Simulation summary

At the r²SCAN level, Ta2Fe2O6F (space group No. 74) shows a computed E_CBM − E_VBM over the mesh k-points only (may exceed the true Eg, taken as 0 if below 0.1 eV) of 0.00 eV.
At the RPBE level, Sc2MnFeO6 (space group R3) shows a computed band-gap energy of 0.0 eV.
At the GGA-PBE level, CdZnS2 (space group P-4m2) (-1.5% uniaxial strain along [100]) shows a lowest zone-center optical phonon frequency (negative if imaginary) of 61.67 1/cm.
At the GGA-PBEsol level, ZrTa6C7 (space group No. 166) (+0.75% equibiaxial strain in (0001)) shows a cell volume per atom of 11 Å³ per atom.
When unstrained AlP (F-43m) is measured, the static permittivity is 9.8 (300 K). According to GGA-PBE, zinc-blende AlP (space group F-43m) (+2.25% biaxial strain in the (001) plane, other dimensions held) has a low-frequency dielectric constant of 11.
At the GGA-PBE level, CaPbHf2O6 (space group No. 123) shows a computed minimum direct band gap of 2.998 eV.
At the MACE-MPA-0 (machine-learned potential) level, ZrSnO4 (space group No. 65) (-3% equibiaxial strain in (010)) (remark: without LO-TO splitting) shows a maximum zone-center phonon frequency (no LO-TO splitting) of 777 1/cm.
At the r²SCAN level, LiAuSb (space group No. 129) (-3% equibiaxial strain in (100)) shows a length of lattice vector c of 5.972 Å, a ρ of 8.378 g cm⁻³, a mean nearest-neighbour distance of 2.742 Å, a minimum first-shell distance around Li of 2.750 Å, a maximum first-shell bond length around lithium of 3.293 Å and an out-of-plane strain ε⊥ for the (100) orientation of 2.266 %.
According to rev-vdW-DF2, PbSnSSe (space group Amm2) has a hole eff. mass (directional harmonic avg.) of 0.143 m0.
According to SCAN, TiIrCo2Si4 (space group No. 6) (at p = 12 GPa) has a DOS near EF (about ±0.2 eV) of 0.613 states/eV per atom.
When Ta2O5 (phase not stated) is measured, the formation enthalpy is -3.04 eV/atom (293 K). According to SevenNet-l3i5+D3(BJ) (machine-learned potential), tantalum(V) oxide (Ta2O5) (space group No. 65) has an E_f of -2.8 eV per atom.
According to GGA-PBE, Na3TaNb2O9 (space group No. 164) (+2% equibiaxial strain in (0001)) has a strain-induced change in total energy of 8.927 meV/atom and an avg. in-plane stress (+ = tension) of 5.769 GPa.
At the GGA-PBE level, antimony(III,V) oxide (SbO2) (space group No. 136) (remark: doubtful: it includes the strain energy of another functional's geometry) shows an energy relative to the C2/c phase of 124.7 meV/atom.
According to r2SCAN+rVV10, PbCaZr2O6 (space group No. 65) (remark: doubtful) has an electron band mass of 0.67 m0.
At the HSE level, ordered Al0.75In0.25N (space group No. 215) (at p = 4.5 GPa) shows a computed band-gap energy of 3.9 eV.
At the GFN1-xTB (tight binding) level, Bi3SbTe6 (space group No. 166) (remark: without LO-TO splitting) shows a maximum zone-center phonon frequency (no LO-TO splitting) of 188 1/cm.